DFT results

According to TPSS, GeSi5C2 (space group Amm2) (P = 4.5 GPa) has a V/N of 14.7 Å³ per atom.